DFT results

Task: estimate the PBEsol result for L12 Pd$_{3}$Sn (#221) (on the lattice of Pd3Ga).
Answer: Fermi-surface average of v$_{F}$ 2.716 10⁵ m/s

Task: estimate the PBEsol result for ZrGeO$_{4}$ (#115).
Answer: average electron effective mass 0.26 m0

Task: estimate the PBE result for Si$_{2}$GeO$_{6}$ (#5) (+2.25% biaxial strain in the (001) plane, other dimensions held).
Answer: computed E$_{gap}$ 4.5 eV

Task: estimate the LDA result for Bi$_{2}$Mn$_{2}$O$_{3}$Se$_{2}$ (#139) (+3% uniaxial strain along [100]) (remark: not the ground state).
Answer: total magnetic moment per atom 0.9 Bohr magnetons per atom

Task: estimate the PET-OMat-S (machine-learned potential) result for InN (#216) (-3% biaxial strain in the (001) plane).
Answer: elastic strain energy 13.84 meV per atom and direction-averaged in-plane stress σ$_{ip}$ (positive for tension) -4.703 GPa

Task: estimate the LDA result for Mn$_{2}$Co$_{4}$GaPb (#166).
Answer: computed E$_{gap}$ 0.0 eV

Q: What does r2SCAN give for SnSb (P6/mmm) (at 6 GPa) (remark: without LO-TO splitting)?
A: The highest optical phonon frequency at Γ is 163 cm⁻¹.

Task: estimate the rSCAN result for VRuSi (#216).
Answer: density of states N(E) averaged over approximately E$_{F}$ ± 0.2 eV 1.505 states/eV per atom and Fermi-surface average of v$_{F}$ 2.382 10⁵ m/s

Q: What does PBEsol+D3(BJ) give for InAl3O6 (R-3)?
A: The average electron effective mass is 0.37 m0.

Q: What does PBE+D3(BJ) give for tetragonal AgI (P4/nmm) (+3% biaxial strain in the (001) plane, other dimensions held)?
A: The average nearest-neighbour interatomic distance is 2.906 Å, the d$_{min}$(I–first shell) is 2.906 Å and the d$_{max}$ from I to its first coordination shell is 2.906 Å.

Q: What does r2SCAN give for γ-Si3N4 (Fd-3m) (-0.75% biaxial strain in the (001) plane)?
A: The density is 4.074 g/cm^3, the average nearest-neighbour interatomic distance is 1.795 Å, the d$_{min}$(Si–first shell) is 1.767 Å, the d$_{max}$ from Si to its first coordination shell is 1.883 Å and the relative change in the (001) interplanar spacing is 0.533 %.
Measurements on unstrained Si3N4 (γ, Fd-3m) find a density of 4 g/cm³.

Task: estimate the PBE+D3(BJ) result for VMoSe$_{3}$S (#156).
Answer: total magnetic moment per atom 0.1 Bohr magnetons per atom